Simulation summary

compound	case	theory	remark	quadrupole coupling C_Q of ¹⁷O [MHz]
InGaZnO4 quenched into the amorphous state at 270 K ps⁻¹	O atom (bonded to 2 In and 1 Zn at 1.95 to 2.07 Å), quenched, defect-free, sample ID 3	HSE06 on r2SCAN geometries	such values missed their lab check; a learned potential made the glass	-5.22